Simulation summary

interstitial H in amorphous In-W-Zn oxide (In:W:Zn = 3:1:2), mean over sites
functional: HSE06
remark: a learned potential made the glass; not checked against measurements
hydride-to-hydroxyl conversion energy at charge -1 with two electrons trapped beside the OH: -0.64 eV